DFT results

Within rev-vdW-DF2, interstitial Si in the subsurface of Al-terminated Al3Ti(110) (1.4 Si nm⁻², minimum-energy site for 2.15 Å ≤ depth ≤ 5 Å) (remark: this method missed its lab check on pure metals; metastable, as a structure with a displaced host atom lies over 1 eV lower) is found to have an absorption energy (Si taken from solid Si, negative if exothermic) of 1.38 eV.
Within r2SCAN+rVV10 on rescaled rev-vdW-DF2 geometries, subsurface interstitial F under the Ru(10-11) surface (1.5 F atoms/nm², most stable site 2.15 to 4.3 Å deep) (remark: the same calculation in rev-vdW-DF2 missed its lab check on pure metals; metastable, as a structure with a displaced host atom lies lower) is found to have an absorption energy (F taken from gaseous HF minus ½ H2, negative if exothermic) of 5.52 eV and an energy relative to F on the surface of 6.28 eV.
Within RPBE on rescaled rev-vdW-DF2 geometries, B incorporated interstitially just under the mixed Co–Si termination of CoSi2(110) (1.2 B nm⁻², minimum-energy subsurface site no deeper than 2.15 Å) (remark: the same calculation in rev-vdW-DF2 missed its lab check on pure metals; a host atom moved far off its site) is found to have an absorption energy (B taken from gaseous BH3 minus 3/2 H2, negative if exothermic) of 0.07 eV and an energy relative to B on the surface of 0.10 eV.